Calculated properties

AlInN4Sc2 (C2/m, No. 12) by r2SCAN -> formation energy -1.36 eV/atom
MgPbS3Sn (Imm2, No. 44) by AM05 -> formation energy -0.78 eV/atom
Ga2S4Zn (C2/m, No. 12) by HSE06 (remark: doubtful: it includes the strain energy of another functional's geometry) -> formation energy -0.78 eV/atom
InGa2Sn (Fm-3m) by HSE06 -> formation energy 0.14 eV/atom
MgZn2P2 (P-3m1) by MS2 (remark: doubtful: it includes the strain energy of another functional's geometry) -> formation energy -0.37 eV/atom
CuGa3Ge2Mg3 (P-62m, No. 189) by r2SCAN -> formation energy -0.14 eV/atom
AlPt6Ta (P4/mmm, No. 123) by MACE-MPA-0 (machine-learned potential) -> formation energy -0.73 eV/atom
In2S2Te (I41md, No. 109) by LDA -> formation energy -0.49 eV/atom
BiCsKScSe4 (P2/m, No. 10) by LDA -> formation energy -1.22 eV/atom
L12 CoNi3 (Pm-3m, No. 221) by r2SCAN -> formation energy 0.01 eV/atom
CaSr3S4 (P4/mmm) by r2SCAN -> formation energy -2.45 eV/atom
Na2CdSnO4 (I-4) by r2SCAN+D3(BJ)-ATM (remark: doubtful: it includes the strain energy of another functional's geometry) -> formation energy -1.62 eV/atom
BrCaNSr (R-3m, No. 166) by r2SCAN+D3(BJ) (remark: doubtful: it includes the strain energy of another functional's geometry) -> formation energy -1.70 eV/atom
CoCuIn2 (P4/mmm, No. 123) by r2SCAN (remark: not the ground state) -> formation energy 0.13 eV/atom
HfSnTiW (P4mm, No. 99) by SOGGA -> formation energy -0.27 eV/atom
AlCu4Zr (F-43m, No. 216) by HSE06 (remark: doubtful: it includes the strain energy of another functional's geometry) -> formation energy -0.16 eV/atom
Al3As4In2Sb (Cm, No. 8) by r2SCAN -> formation energy -0.46 eV/atom
ClGdTe (P4/nmm, No. 129) by r2SCAN -> formation energy -2.05 eV/atom
Hf2N2Ti (R3m, No. 160) by TPSS (remark: doubtful: it includes the strain energy of another functional's geometry) -> formation energy -1.38 eV/atom
Pb3Zn2S5 (R3m) by optB88-vdW -> formation energy -0.76 eV/atom
BaSrAg2P2 (P-3m1) by PBEsol -> formation energy -0.78 eV/atom
Cu4HfMg2Zr (P4/mmm, No. 123) by PET-MAD-S 1.6 (machine-learned potential) -> formation energy -0.16 eV/atom
FeGa2 (Pmmm, No. 47) by r2SCAN -> formation energy -0.11 eV/atom
AuCuHgGeS4 (I-4) by r2SCAN -> formation energy -0.27 eV/atom
S2SeTeZn4 (R3m, No. 160) by HSE06 -> formation energy -0.81 eV/atom
Co2MnPb3 (Cmmm, No. 65) by HSE06 -> formation energy 0.04 eV/atom
double perovskite MgMoO6Sr2 (I4/m, No. 87) by PBEsol -> formation energy -2.73 eV/atom
BaCdPt4 (F-43m, No. 216) by r2SCAN -> formation energy -0.55 eV/atom
Cu2Sn (P-3m1, No. 164) by r2SCAN+SOC -> formation energy 0.22 eV/atom
Cs2I2K2O (I4/mmm, No. 139) by LDA (remark: doubtful: it includes the strain energy of another functional's geometry) -> formation energy -1.61 eV/atom
Zr2HfGa5 (I4mm) by PET-OMat-S (machine-learned potential) -> formation energy -0.46 eV/atom
Hg2SbPO4I2 (Pm) by rVV10 -> formation energy -0.95 eV/atom